tetragonal Mo4 Ta3 Ti2 (105) surface (I4/mmm) / DFT-LDA / surface energy σ 2.9 J m⁻²
monoclinic Cu2 Se1 Sn1 Te3 Zn1 (100) surface (Cm) / r²SCAN+rVV10 / surface energy σ 0.5 J m⁻²